Computed values

1. amorphous Ga₂O₃, Ga atom (neighbours O at 1.80, 1.83, 1.85 and 1.86 Å; nearest metal Ga at 2.99 Å; 3.25 Å from the defect) at an O vacancy (charge +1; the missing O was bonded to 3 Ga; nearest metals Ga at 1.9 Å, Ga at 2.2 Å, Ga at 2.3 Å, Ga at 3.3 Å and Ga at 3.4 Å): LAK on r2SCAN geometries (remark: a learned potential made the glass; this form is never the stable one in HSE06) Ns↑ − Ns↓ in the atom's PAW sphere -0.001 electrons, p contribution to the atom's net spin in its projector augmented-wave (PAW) sphere -0.002 electrons, d spin density integrated over the atom's PAW sphere 0.000 electrons
2. gaseous Ag(CNMe), name: (methyl isocyanide)silver: ωB97M-V//ωB97X-D3(BJ) (remark: not checked against measurements) ionization energy without geometry relaxation 5.47 eV, adiabatic ionisation potential (AIP) 5.24 eV, EA_v 0.06 eV, adiabatic electron affinity (anion is a weakly bound complex of fragments) 1.29 eV, anion vertical detachment energy (anion consists of loosely bound fragments) 1.52 eV
3. the gas-phase abstraction Ru(PhEt)(chd) + OH → Ru(cyclo[C(CH2CH2)CHCHCHCHCH])(chd) + H2O, PhEt: ethylbenzene, chd: 1,3-cyclohexadiene: ωB97X-D3(BJ) length of the first reactant's carbon–hydrogen bond undergoing reaction 1.10 Å, MBO of the reacting C–H bond in reactant 1 0.97, Hirshfeld charge of Ru in the first reactant 0.32 e, first-reactant Hirshfeld net charge on the reacting C -0.12 e
4. the aqueous conversion of [VCl2(OH)(H2O)3]⁺ (octahedral, doublet) to [VCl2(OH)(H2O)2]⁺ (trigonal bipyramidal, doublet), balanced by liquid water: r2SCAN-D4/SMD//B3LYP-D4 with no outer waters (remark: not checked against measurements) change in standard Gibbs free energy at 25 °C 21.3 kJ mol⁻¹
5. IGZO (#10), Ir_Ga, with its cations ordered, net spin 1 μB at charge +1 and 2 μB at charge 0: HISS mass-weighted structural difference ΔQ = (Σ mi ΔR_i²)^½ between charge states +1 and 0 2.29 amu^½ Å, max. atomic displacement, +1/0 0.24 Å
6. low quartz (silica), C_Si–C_Si pair, charge +1, spin 1/2, about C1 symmetry, nucleus: O with 1 Si at 1.66 Å, with the most spin: PBEsol on HSE06 geometries isotropic ¹⁷O HFCC -20.6 MHz, electron–nuclear dipolar coupling constant T for ¹⁷O (A∥ = A_iso + 2T) -121 MHz, ¹⁷O nuclear quadrupole coupling e²Qq/h -14.1 MHz, atomic spin population (Voronoi partitioning) 0.842 electrons
7. Au adatom on a free-standing 1H-MoS₂ monolayer with a single top-side S vacancy, biaxially stretched by 4%: rev-vdW-DF2 on r2SCAN+rVV10 geometries (remark: the same calculation in r2SCAN+rVV10 missed its lab check) E_sheet + E_free atom − E_sheet+atom at the most stable site 3.42 eV, saddle-point energy for passing through, measured from the free-atom limit 0.93 eV, energy of the most strongly bound site measured from the adatom state on the pristine sheet -2.48 eV, energy at the through-sheet saddle point with respect to an adatom on the defect-free sheet 1.86 eV
8. Mo(NH₃)Br₄(ad) → Mo(NH₂)Br₄(ad) + H(ad) on β-Mo₂N(001) (Mo/N-terminated): RPBE//rev-vdW-DF2 activation energy from the adsorbed reactant 1.26 eV
9. a-In–Ga–Zn–O with cation ratio In:Ga:Zn = 3:1:1, In atom (with a share of the trapped electrons; neighbours O at 2.08, 2.16 and 2.18 Å; nearest metal Ga at 2.69 Å; 3.93 Å from the defect) at interstitial H (charge -1; as a hydroxyl; nearest metals In at 2.4 Å, In at 2.5 Å, In at 2.9 Å, Ga at 2.9 Å and Ga at 3.3 Å): r²SCAN (remark: such values missed their lab check, which had only other elements; a learned potential made the glass; metals trap two of the electrons, and in HSE06 such forms are almost never as stable as charge +1) ¹¹⁵In nuclear quadrupole coupling constant (C_Q) -279 MHz, asymmetry ηQ of the quadrupole coupling tensor 0.77
10. an isolated pair of neutral Cl and Ni atoms, lowest electronic state found, relative to the separate atoms: scalar-relativistic Hartree-Fock (remark: not checked against measurements) pair interaction energy at an interatomic distance of 0.2 Å 9033.0 eV, pair interaction energy at an interatomic distance of 0.25 Å 5640.5 eV, pair interaction energy at an interatomic distance of 0.3 Å 3672.3 eV, pair interaction energy at an interatomic distance of 0.35 Å 2458.6 eV, pair interaction energy at an interatomic distance of 0.4 Å 1705.9 eV, pair interaction energy at an interatomic distance of 0.45 Å 1228.3 eV
11. one La atom replacing Zr in the TiN(111)/o-Hf₀.₅Zr₀.₅O₂/TiN(111) structure with 5.6 added O per nm², 2.9 Å from the electrode's outer plane at interface 2, at a site bonded to 6 O, 6.3×10¹³ per cm²: r²SCAN (remark: one site in one model) Bader charge transfer from defect to electrode, in electrons gained by the electrode -0.37, minimum bond length at the La atom (La–O bond) 2.25 Å, Bader charge on La 2.12 e
12. clean (110)-oriented NiAl surface, C atom (bonded to 3 H and O) of intact adsorbed MeOH, coverage 1.08 per nm²: r2SCAN ΔSCF on r2SCAN+rVV10 geometries (remark: its lab check passed, but had no case like this) carbon 1s electron binding energy below the Fermi level after calibration against a single experimental peak 286.89 eV
13. surface decomposition of CH₃NH₂* to CH₃NH* + H* on the Si termination of Mo₃Si(110): optB88-vdW//rev-vdW-DF2 (remark: not checked against measurements) ΔE_rxn (species adsorbed separately) 0.19 eV
14. CH₃CH₂OH* + Cl* → CH₃CH₂O* + HCl* on Mo(110): optB88-vdW//rev-vdW-DF2 (remark: the same calculation in rev-vdW-DF2 missed its lab check) activation energy relative to the separately adsorbed reactants 1.26 eV
15. Gd-substituted Ga₀.₇₅Sc₀.₂₅N in the layered hexagonal phase, kept flat, with Gd at 16.7% cation-site occupancy, stress-free, one quasi-random Ga28Sc12Gd8N48 cell: GGA-PBEsol (remark: not checked against measurements) lattice parameter a 3.538 Å, lattice constant c 4.659 Å
16. amorphous SiO2 with one OH group to six Si (modelled as Si36O75H6), reaction Si-O + H2O → Si-OH + H-O of one molecule with one Si-O bond, at one 1.63 Å bond picked for a low transition state, with the attacked Si bonded to 4 O, and the leaving O to 2 Si at an angle of 138° to the bond, with the molecule beside it, before it reacts: r2SCAN+rVV10 (remark: the glass is a bond-switching model) d(Si–O) between the attacked and leaving atoms 1.63 Å, Si(attacked)–O(molecule) distance 3.60 Å, d(O_molecule–H_transferred) 0.97 Å, leaving O–transferred H separation 2.72 Å
17. aqueous cleavage of the Si-N bond of Si(NH2)3-NH2 (a cluster model of silicon nitride) by HO2⁻ (keeping its O-O bond), 3 further explicit waters, etchant at 1 mol/L, associative path: ωB97M-V/SMD//B3LYP-D4 (remark: this method missed its lab check; ωB97M-V's Si-N barriers are far below those from measured etch rates) ΔG‡ at 25 °C (maximum rise in G from the reactants or any prior minimum) 49.6 kJ mol⁻¹, per-bond log10 TST rate (rate in s⁻¹) for 1 M etchant at T = 25 °C 4.1, Eyring log(k2/M⁻¹ s⁻¹) per bond at 25 °C and infinite dilution 4.1
18. amorphous HfO₂ with 6.7 OH/nm², reaction O-H* + HfCl4 → O-HfCl3* + HCl at a full inhibitor layer of methanesulfonic acid (bound by MeSO3H + OH* → CH3SO3* + H2O; 4.2 per nm²), less one molecule per cell,, 1.19 nm² cell: r2SCAN+rVV10 (remark: one patch of a glass that a learned potential made; the reference layer relaxed to a lower form) net Bader charge of the reacting Hf atom at the TS 2.54 e, net Bader charge of the reacting Cl atom at the TS -0.39 e
19. N_O in amorphous In-Ga-Zn-O (In:Ga:Zn = 2:1:3), at an O site originally bonded to Ga at 1.89 Å, In at 2.09 Å, In at 2.19 Å: HSE06 (relaxed in HSE06) (remark: a learned potential made the glass; not checked against measurements, and a related check on crystals missed; the RPA puts such levels lower in energy; one site in one model; may include the glass's own relaxation) (+/−) transition level below the conduction band 0.34 eV
20. isolated Ru adatom on O-terminated TiN(111) (a full O monolayer in place of the next N layer): r2SCAN+rVV10 (remark: an idealized termination) shortest interatomic distance to O at the top of the lowest hopping barrier 2.10 Å, height above the topmost atom of the clean surface at the saddle point of the lowest-barrier hop 1.36 Å, Bader charge in the transition state (TS) of the easiest hop 0.66 e, absolute value of the Hirshfeld-projected spin moment on the adatom, easiest-hop TS 2.06 μB
21. free pair of neutral beryllium and sodium atoms, lowest electronic state found, spin-unrestricted: scalar-relativistic r2SCAN net number of unpaired spins at a separation of 0.6 Å 1, net number of unpaired spins at a separation of 0.7 Å 1, net number of unpaired spins at a separation of 0.8 Å 1, net number of unpaired spins at a separation of 0.9 Å 1, net number of unpaired spins at a separation of 1 Å 1, net number of unpaired spins at a separation of 1.1 Å 1
22. gaseous Ir(Me-amd)(cod)⁺, doublet, cation of: (1,5-cyclooctadiene)(N,N'-dimethylacetamidinato)iridium: ωB97X-D3(BJ) vibrational zero-point energy 8.656 eV
23. gas-phase Br-loss channel [RuOBr₃]⁺ → [RuOBr₂]⁺ + Br: ωB97M-V//ωB97X-D3(BJ) (remark: not checked against measurements) reaction energy for dissociation at 0 K 1.74 eV
24. fragmentation of a free YI molecule into atomic yttrium and the I⁻ anion upon electron capture: CCSD(T)//ωB97X-D3(BJ) (remark: not checked against measurements; an atom's spin-orbit lowering may be too small) thermodynamic energy threshold E_thr at 0 K 0.73 eV
25. perovskite phase of LaAlO₃, (001) film at 0% biaxial strain, space group P-1, pseudocubic axes a ≤ b: LDA (remark: not checked against measurements; its symmetry isn't settled) lattice parameter a 3.748 Å, lattice constant b 3.748 Å, lattice parameter c 3.752 Å, V per formula unit 52.71 Å^3, average cation–anion–cation bond angle between linked octahedra 169.5 degrees, maximum angular distortion of the unit cell from 90° 0.2 degrees
26. NH₃ adsorbed on Ru(0001) already carrying 11.8 O adatoms per square nanometre, 1.02 nm² cell: rev-vdW-DF2 minimum bond length from adsorbed-species nitrogen to surface ruthenium 2.18 Å, N–H bond length in the adsorbate 1.03 Å
27. free pair of neutral neon and chromium atoms, lowest electronic state found, relative to the separate atoms: scalar-relativistic LDA (remark: not checked against measurements) pair interaction energy at an interatomic distance of 2.6 Å 0.028 eV, pair interaction energy at an interatomic distance of 2.8 Å -0.007 eV
28. a-Na₂Si₂O₅, reaction Na-O + H2O → Na-OH + H-O of one molecule with one Na-O bond, at one 2.48 Å bond picked for a low transition state, with the attacked Na bonded to 4 O, and the leaving O to 1 Si and 3 Na at angles of 96°, 120° and 121° to the bond: r2SCAN on r2SCAN+rVV10 geometries (remark: the same calculation in r2SCAN+rVV10 missed its lab check on reaction energies; a learned potential made the glass; other bonds change too; the search is unsure in glasses with a metal; includes a lasting rearrangement of the glass) ΔE_rxn (vs. free molecule + empty glass, negative = favourable) -0.64 eV
29. ZrO₂ (Pca2₁) doped with Ce at 6.25% of the cation sublattice, stress-free, one quasi-random Zr30Ce2O64 cell, lowest unconstrained path found for polarization reversal in 32 formula units: HSE06 on r2SCAN+rVV10 geometries computed energy band gap (at the transition state) 4.1 eV
30. clean Si(100)-p(2×2) surface with asymmetric dimers, N atom (bonded to 2 C and Al) of intact adsorbed Al(NMe2)3, coverage 0.85 per nm²: PBEsol ΔSCF on r2SCAN+rVV10 geometries (remark: its lab check passed, but had no case like this) BE(N 1s) relative to E_vac of the surface prior to adsorption (single-line experimental calibration) 403.43 eV
31. bare, unpassivated (1̄11) surface of the monoclinic polymorph of ZrO₂, F atom (bonded to Zr of the surface) of reacted XeF2 (split into Xe (on Zr) and 2 × F (on Zr)), coverage 0.75 per nm²: r2SCAN ΔSCF on r2SCAN+rVV10 geometries (remark: its lab check passed, but had no case like this; other products may be lower) BE(F 1s) relative to E_vac of the surface prior to adsorption (single-line experimental calibration) 688.67 eV
32. Mo on Ru's site in amorphous Ru70Ta30, mean over sites: RPBE on r2SCAN geometries (remark: the same calculation in r2SCAN missed its lab check; a learned potential made the glass; some hops differ from the host atom's; sites were chosen for an easy hop of the host's atom) vacancy-assisted diffusion activation energy measured from the Ru self-diffusion value (difference of migration barriers, less the binding to the vacancy) -0.29 eV